Compound, Space group, Case, Functional, Result
MgCu2SiS4, "Pmn21, #31", "palladium atom occupying a copper lattice site, 1 of 8 replaced", hybrid DFT (HSE06), lattice constant a 7.534 Å; lattice constant b 6.531 Å; lattice constant c 6.225 Å; mean distance from the doped site to its 4 nearest neighbours 2.463 Å; change in volume per atom 0.899 %
ordered CdSe0.375Te0.625, "P3m1, #156", -, DFT (r2SCAN), lattice constant a 4.527 Å; lattice constant c 29.59 Å
ordered Hg0.375Zn0.625S0.375Se0.625, "P3m1, #156", -, DFT (r2SCAN), lattice constant a 4.052 Å; lattice constant c 26.88 Å
Sr2RuGa, "R3m, #160", -, DFT (r2SCAN), lattice constant a 4.285 Å; lattice constant c 24.87 Å; density 4.359 g/cm³; mean distance to the nearest neighbour 2.858 Å; mean distance from Sr to its 6 nearest neighbours 3.243 Å